ordered Mg0.5Zn0.5Se in Pmn21, Ge_Se | the study of a defect (r2SCAN+rVV10, against HSE06's band edges) | defect's formation energy in mid-gap, under the growth that favours it 2.63 eV | defect's formation energy in mid-gap on its cheapest site, under the growth that favours it 2.63 eV
beta-gallium(III) oxide in C2/m, Zn_Ga | the study of a defect (r2SCAN, against HSE06's band edges, with one trapped carrier's self-interaction removed) | defect's formation energy in mid-gap, under the growth that favours it 1.46 eV
GaNb3O9 in Pmc21, interstitial Cu | the study of a defect (r2SCAN, against HSE06's band edges) | defect's formation energy in mid-gap, under the growth that favours it -0.85 eV | interstitial's formation energy in mid-gap, from its element -0.85 eV
zinc-blende AlP in F-43m, Ge on P's site | the study of a defect (r2SCAN, against HSE06's band edges) | defect's formation energy in mid-gap, under the growth that favours it 1.18 eV